Calculated properties

Q: What does GGA-PBEsol give for Al2LuYO6 [P21/c]?
A: The mean atomic volume is 11.9 Å3/atom.

Task: estimate the r²SCAN result for GaAlAsBi [I212121] (+1% biaxial strain in the (001) plane).
Answer: mean atomic volume 27.3 Å3/atom